Calculated properties

Q: What does harmonic transition-state theory on r2SCAN+rVV10//rev-vdW-DF2 give for SiI3N(CH3)2(a) → SiI2N(CH3)2(a) + I(a) on the Si-terminated (10-12) face of NbSi2 (remark: the same calculation in rev-vdW-DF2 missed its lab check on barriers; further bonds break past the saddle)?
A: The log10(kf/s⁻¹) at 200 °C is 10.5, the log10(kf/s⁻¹) at 300 °C is 10.8, the log10(kf/s⁻¹) at 400 °C is 11.0, the log10(k_rev/s⁻¹) at 300 °C, per site at unit coverages is -5.0 and the log10 of the reactive sticking coefficient at 300 °C is -0.2.

Task: estimate the harmonic transition-state theory on rev-vdW-DF2 result for the reaction SiH3OC(CH3)(CHC(CH3)(O))* → SiH2OC(CH3)(CHC(CH3)(O))* + H* on Ir(111) (remark: this method missed its lab check on barriers; a lower, chelated state may have been missed; the barrier may be far too high, as the path may not begin at the reactant's lowest pose; it probably has a faster way to split; no saddle was found on the path; further bonds break past the saddle).
Answer: log10(kf/s⁻¹) at 200 °C 7.2, log10(kf/s⁻¹) at 300 °C 8.5 and log10(kf/s⁻¹) at 400 °C 9.4

Q: What does harmonic transition-state theory on rev-vdW-DF2 give for the reaction Ni(dmap)* → Ni(CH3N(CH3)CH2C(CH3)O)* + H* on Ni-terminated δ-Ni2Si(100) (axes b < a < c) (dmap: 1-dimethylamino-2-propoxide) (remark: this method missed its lab check on barriers)?
A: The log10(kf/s⁻¹) at 200 °C is 6.6, the log10(kf/s⁻¹) at 300 °C is 7.9, the log10(kf/s⁻¹) at 400 °C is 8.8 and the log10(k_rev/s⁻¹) at 300 °C, per site at unit coverages is 9.0.

Task: estimate the harmonic transition-state theory on r2SCAN+rVV10//rev-vdW-DF2 result for C2H5(a) → CH3CH(a) + H(a) on the Si-terminated (110) face of Mo5Si3 (remark: the same calculation in rev-vdW-DF2 missed its lab check on barriers; the barrier may be too low, as DFT didn't follow the whole path).
Answer: log10(kf/s⁻¹) at 200 °C 5.1, log10(kf/s⁻¹) at 300 °C 6.4, log10(kf/s⁻¹) at 400 °C 7.4 and log10(k_rev/s⁻¹) at 300 °C, per site at unit coverages 4.7